PBEsol predicts that the Hf-V-Pt compound Hf2V3Pt in R-3m, rhombohedral has a lowest optical phonon at the zone centre (negative if imaginary) of 112.1 cm⁻¹, a resistivity from phonons at 300 K (in the basal plane) of 37.13 μΩ cm, a resistivity from phonons at 300 K (along c) of 69.09 μΩ cm, an electron-phonon coupling constant λ of 0.382 and an electrons' mean free path at 300 K of 3.807 nm.

r2SCAN gives the Ba-Ir-Ni-Cu compound BaIrNiCu in R3m, rhombohedral a lowest optical phonon at the zone centre (negative if imaginary) of 47.85 cm⁻¹.

PBEsol predicts that lanthanum palladium silicide (LaPdSi) in P-6m2, hexagonal has a lowest optical phonon at the zone centre (negative if imaginary) of 94.16 cm⁻¹.

r2SCAN predicts that barium lanthanum zinc silicide (BaLaZn2Si2) in P-3m1, trigonal (+2% equibiaxial strain in (0001)) has a lowest optical phonon at the zone centre (negative if imaginary) of 71.86 cm⁻¹.

r2SCAN predicts that magnesium cadmium zinc oxide (Mg2CdZnO4) in Cm, monoclinic (-0.5% equibiaxial strain in (001)) has a lowest optical phonon at the zone centre (negative if imaginary) of 72.57 cm⁻¹, a mean electronic relative permittivity of 3.644 and a long-wavelength refractive index (mean over directions) of 1.909.

rVV10 predicts that ordered Zr0.5Ti0.5Se2 in P2/m, monoclinic (-3% axial strain in the [010] direction) has a lowest optical phonon at the zone centre (negative if imaginary) of -92.15 cm⁻¹.

r2SCAN gives BeZn3S2Se2 in Pm, monoclinic a lowest optical phonon at the zone centre (negative if imaginary) of 58.37 cm⁻¹.

r2SCAN predicts that GeSn9 in R3m (+3% biaxial strain in the (0001) plane, other dimensions held) has a lowest optical phonon at the zone centre (negative if imaginary) of 27.85 cm⁻¹.

r²SCAN+D3(BJ) predicts that hafnium zirconium selenide (Hf2ZrSe6) in R-3, rhombohedral has a lowest optical phonon at the zone centre (negative if imaginary) of 57.15 cm⁻¹.

SevenNet-l3i5 (machine-learned potential) gives HfZrMn4 in F-43m a lowest optical phonon at the zone centre (negative if imaginary) of 120.7 cm⁻¹.

PBEsol gives the Ag-Sn compound AgSn2 in Fm-3m, cubic (+1.6% equibiaxial strain in (111)) a lowest optical phonon at the zone centre (negative if imaginary) of 91.46 cm⁻¹.

PET-OMat-S (machine-learned potential) predicts that MgCd3STe3 in Amm2, orthorhombic (using the MgZn3STe3 cell parameters) has a lowest optical phonon at the zone centre (negative if imaginary) of -32.53 cm⁻¹.